First-principles data

When a Ga atom (bonded to 5 O at 1.84 to 2.06 Å) in a-Ga-Zn-O (cation ratio Ga:Zn = 5:1) (defect-free quenched configuration #4) is calculated with HSE06 on r2SCAN geometries (remark: such values missed their lab check; a learned potential made the glass), the ⁷¹Ga NMR quadrupolar coupling parameter C_Q is -11.8 MHz.
When a Ga atom (bonded to 4 O; 2.31 Å from the defect) at interstitial H (charge -1; as a hydroxyl; nearest metals Ga at 2.2 Å, Ga at 2.3 Å, In at 2.7 Å, Ga at 3.3 Å and Ga at 3.6 Å) in a-In-Ga-O (cation ratio In:Ga = 1:5) is calculated with HSE06 on r2SCAN geometries (remark: such values missed their lab check; a learned potential made the glass; the structure isn't a minimum in HSE06; it may ionize in a larger cell; metals trap two of the electrons, and in HSE06 such forms are almost never as stable as charge +1), the ⁷¹Ga NMR quadrupolar coupling parameter C_Q is -19.3 MHz.
We ran r2SCAN on a Ga atom (bonded to 4 O at 1.81 to 1.94 Å) in amorphous oxide with a metal composition of In:Ga:Zn = 1:2:1 (defect-free quenched configuration #6) (remark: such values missed their lab check; a learned potential made the glass) and found that its ⁷¹Ga NMR quadrupolar coupling parameter C_Q is 18.3 MHz and its EFG asymmetry parameter η is 0.44.
When a Ga atom (bonded to 6 O; 3.83 Å from the defect) at an O vacancy (charge 0; the missing O was bonded to 3 Ga; nearest metals Ga at 1.4 Å, Ga at 1.5 Å, Ga at 2.8 Å, Ga at 3.2 Å and Ga at 3.3 Å) in amorphous Ga2O3 is calculated with HSE06 on r2SCAN geometries (remark: such values missed their lab check; a learned potential made the glass), the ⁷¹Ga NMR quadrupolar coupling parameter C_Q is -22.2 MHz.
We ran LAK on r2SCAN geometries on a Ga atom (bonded to 5 O; to 4 O without the defect; 3.66 Å from the defect) at an O vacancy (charge 0; the missing O was bonded to 1 Ga and 2 Zn; nearest metals Zn at 1.3 Å, Ga at 1.6 Å, Zn at 1.7 Å, Zn at 3.4 Å and Ga at 3.5 Å) in amorphous Ga-Zn oxide (Ga:Zn = 1:2) (remark: such values missed their lab check; a learned potential made the glass) and found that its ⁷¹Ga NMR quadrupolar coupling parameter C_Q is 15.8 MHz.
We ran r2SCAN on a Ga atom (bonded to 4 O; to 5 O without the defect; 3.02 Å from the defect) at interstitial H (charge +1; as a hydroxyl; nearest metals Ga at 2.4 Å, Ga at 2.6 Å, In at 2.7 Å, Ga at 2.8 Å and Ga at 3.0 Å) in amorphous oxide with a metal composition of In:Ga:Zn = 2:3:1 (remark: such values missed their lab check; a learned potential made the glass) and found that its ⁷¹Ga NMR quadrupolar coupling parameter C_Q is 10.2 MHz and its EFG asymmetry parameter η is 0.28.
When a Ga atom (neighbours O at 1.82, 1.82, 1.84 and 1.93 Å; nearest metal Zn at 2.82 Å; 3.68 Å from the defect) at an O vacancy (charge +2; the missing O was bonded to 1 In, 1 Ga and 2 Zn; nearest metals Ga at 2.0 Å, Zn at 2.1 Å, Zn at 2.5 Å, In at 2.7 Å and Ga at 3.5 Å) in amorphous oxide with a metal composition of In:Ga:Zn = 1:3:2 is calculated with r2SCAN (remark: such values missed their lab check; a learned potential made the glass; includes a lasting rearrangement of the glass; the sign means little, as η is near 1), the ⁷¹Ga NMR quadrupolar coupling parameter C_Q is 13.1 MHz and the EFG asymmetry parameter η is 0.93.
When a Ga atom (bonded to 4 O; 1.95 Å from the defect) at an O vacancy with one H 4.4 Å away (charge +1; as H on metal; the missing O was bonded to 2 Ga and 1 Zn; the metals nearest to the vacant site are Ga at 1.8 Å, Ga at 2.0 Å, Zn at 2.7 Å, Zn at 2.9 Å and Zn at 3.2 Å) in non-crystalline InGaZnO4 formed by cooling at 3 kelvin per picosecond is calculated with r2SCAN (remark: such values missed their lab check; a learned potential made the glass), the ⁷¹Ga NMR quadrupolar coupling parameter C_Q is 17.5 MHz and the EFG asymmetry parameter η is 0.42.